Formula & Symmetry & Case & Method & Remark & Result \\
\hline
reaction MoCp2Cl2(g) + 5/4 (CH3)2NNH2(g) → Mo(s) + 7/4 CpH(g) + 5/4 CH3NCH2(g) + 5/4 HCN(g) + 2 HCl(g) & - & - & ωB97M-V with measured sublimation enthalpies & this method missed its lab check & reaction enthalpy ΔH at T = 298 K 2.03 eV \\
α-cristobalite SiO2(101) with 4.9 single silanols per nm² & - & reaction O-Sn(NMe2)3* + N2H4 → O-Sn(NMe2)2(NHNH2)* + HNMe2 (co-reactant's ligand exchange; following O-H* + Sn(NMe2)4 → O-Sn(NMe2)3* + HNMe2; the grafted Sn is bonded to one O of the surface), 1.63 nm² cell & r2SCAN+rVV10 & - & Δμz per cell (z outward, surface after the step minus surface before, any gaseous product removed) 0.17 e Å \\
SiH2CH3 adsorbate on Si-terminated TaSi2(10-12) bearing 7.9 Br atoms nm⁻² & - & surface cell area 1.53 nm² & r2SCAN+rVV10//rev-vdW-DF2 & the same calculation in rev-vdW-DF2 missed its lab check on clean surfaces; the surface itself rearranges; the layer rearranges into a higher form than its reference, and a lower one may exist; the layer has a lower arrangement that the search missed; may include a further rebuilding of the surface & E_f [CH4(g)/SiH4(g)/H2(g) reference] 0.50 eV; adsorption energy penalty vs. the clean surface (positive = weaker binding) 1.40 eV \\
non-crystalline In–Ga–Zn oxide with [In]:[Ga]:[Zn] = 3:1:2 & - & Ga atom (bonded to 4 O; 3.94 Å from the defect) at interstitial H (charge -1; as a hydroxyl; nearest metals Ga at 2.4 Å, Ga at 2.5 Å, In at 2.6 Å, In at 2.7 Å and Zn at 3.2 Å) & HSE06 on r2SCAN geometries & such values missed their lab check; a learned potential made the glass; it may ionize in a larger cell; metals trap two of the electrons, and in HSE06 such forms are almost never as stable as charge +1 & gallium-71 quadrupolar coupling C_Q -16.5 MHz \\
GaN (wurtzite), Ca content 16.7% and Hf content 16.7% of cation sites & - & (0001) layer biaxially strained by 0%, one Ga32Ca8Hf8N48 quasirandom cell, no configurational averaging & LDA & not checked against measurements & lattice constant c 5.237 Å \\
alpha-SnO & P4/nmm & F on O's site next to interstitial H, charge 0, C2 but nearly C2v symmetry, local vibrational mode: the 3rd highest of 3 & HSE06 at r2SCAN's lattice & - & harmonic frequency ω 622 cm⁻¹ \\
α-Al2O3 & R-3c & F on O's site next to Y on Al's site, charge 0, spin 1/2, about C1 symmetry, nucleus: F with 2 Al at 1.72 to 1.86 Å and 1 Y at 2.12 Å, part of the defect, 2.12 Å from the atom with the most spin & HSE06 & this charge is never the stable one & atomic spin population (Voronoi partitioning) 0.114 electrons; integrated s spin density inside the atomic PAW sphere 0.005 electrons; spin-up minus spin-down p occupation in the atom's PAW sphere 0.029 electrons \\
Ba,Ta-codoped polar orthorhombic ZrO2 (Pca2₁) with 6.25% Ba and 12.5% Ta on the cation sites & - & unstressed, one Zr26Ta4Ba2O64 SQS, uniform polarization inversion, SA-type oxygen displacement across the cation planes, Pbcm structure on the path & HSE06 on r2SCAN+rVV10 geometries & - & theoretical bandgap energy (at the transition state) 4.75 eV \\